Calculated properties

Within DFT (r2SCAN), ZrNi4Zn [F-43m] is found to have a bulk elastic modulus of 188 GPa.
B<sub>2</sub>LiMg<sub>6</sub>(0001) surface [P3m1, #156] was studied in DFT (PBEsol), where its surface energy σ equals 0.37 J/m².
AgTe<sub>2</sub>Y [P3m1, #156] (temperature: 300) was studied in Boltzmann equation in r²SCAN, where its directionally averaged lattice thermal conductivity κ<sub>L</sub> at 300 K from the r2SCAN phonon BTE equals 0.96 W/(m·K), its lattice thermal conductivity along the least conductive direction at 300 K (BTE, r2SCAN) equals 0.70 W/(m·K), its ratio of maximum to minimum directional lattice thermal conductivity at 300 K from the Boltzmann transport equation with the r2SCAN functional equals 1.56, its r2SCAN Boltzmann-equation mean phonon linewidth relative to frequency at 300 K equals 6.05 % and its wave-like tunneling fraction of the lattice thermal conductivity at 300 K from the Boltzmann transport equation with r2SCAN equals 12.02 %.
LiO<sub>3</sub>Sc<sub>2</sub> [Cmmm, #65] was studied in linear response in r²SCAN, where its electron-phonon coupling strength equals 0.46.
The (001) surface of TaCuSi [Pnma] was studied in DFT (r2SCAN), where its work function φ equals 4.49 eV.
CTa<sub>3</sub>Zn<sub>3</sub> [Fd-3m, #227] was studied in DFT (r2SCAN), where its magnetic moment per atom equals 0.00 μB per atom.
Within DFT (r2SCAN), MoTa(112) surface [Imma, #74] is found to have a surface energy σ of 2.92 J/m².
Within DFT (r2SCAN), BiSnTe<sub>4</sub> [P-3m1, #164] is found to have a crystal density of 6.70 g/cm³, an energy above the convex hull of competing phases of 27 meV per atom and an E<sub>coh</sub> per atom of 2.60 eV atom⁻¹.